DFT results

* Cu3SiTe [Cmcm, No. 63]: r2SCAN+rVV10 total magnetic moment per atom 0.00 μ_B/atom
* Al2WO6 (aluminum tungsten oxide) [P42/mnm, No. 136]: derived from DFT (r2SCAN) r2SCAN mean-field band gap underlying one-shot GW 1.98 eV
* TiIr2O7 (titanium iridium oxide) [C2/c, No. 15]: r2SCAN+rVV10 calculated energy band gap 0.00 eV
* InSbSe [Pm, No. 6]: r2SCAN+rVV10 E_form -0.41 eV atom⁻¹
* La2Re3O9 (lanthanum rhenium oxide) [Imma, No. 74]: HSE06 calculated direct gap Eg^dir 2.33 eV, mass density 8.86 g cm⁻³, decomposition energy ΔEd (compound minus competing phases) 103 meV/atom
* Cu2RuWO6 (copper ruthenium tungsten oxide) [C2/m, No. 12]: r2SCAN E_form -1.35 eV atom⁻¹
* Sr2Y2O5 (strontium yttrium oxide) [P21/m, No. 11]: r2SCAN E_form -3.42 eV atom⁻¹
* SrBr2Cl4 [Cmce, No. 64]: r2SCAN+rVV10 mean atomic volume 28.0 A^3/atom